Task: estimate the DFT-r2SCAN result for the rhombohedral Sc$_{17}$HfB$_{36}$ (01$\bar{1}$2) surface (R$\bar{3}$m).
Answer: surface formation energy 2.47 J m⁻²

Q: What does DFT-r2SCAN give for LaDyO3 (Pnma)?
A: The atomic volume is 15.3 Å³/atom.